Computed values

With DFT-r2SCAN, we obtain for cubic Be13Lu (space group Fm-3c) a ΔE_f of -0.19 eV per atom.
With DFT-r2SCAN, we obtain for tetragonal Ga4InBa2Ge3 (space group P-4m2) a ΔE_f of -0.41 eV per atom.
Calculations on monoclinic Mo6AuSe6 (space group C2/m) with r2SCAN+rVV10 yield a ΔE_f of -0.41 eV per atom.
Calculations on triclinic PtRb4Si2O7 (space group P-1) with DFT-r2SCAN yield a ΔE_f of -2.22 eV per atom.